First-principles data

Compound  Symmetry  Theory  Remark  Energy of mixing from FeCo5 and FePd5 in the Cm structure [meV/atom]
Pd4CoFe  Cm, no. 8  r²SCAN  doubtful: it includes the strain energy of another functional's geometry  -1.766